Computed values

Q: What does DFT (PBEsol) give for LiBa2CuO4 (P4/mmm)?
A: The Voigt–Reuss–Hill shear modulus is 40.21 GPa, the Young's modulus (Voigt–Reuss–Hill average) is 105.2 GPa, the stiffness matrix element C11 is 182.5 GPa, the stiffness matrix element C12 is 35.54 GPa and the stiffness matrix element C13 is 52.84 GPa.

Q: What does SevenNet-l3i5 (machine-learned potential) give for Co4Ni3Pt (P2/m, monoclinic)?
A: The formation energy from the elements is 0.0 eV atom⁻¹.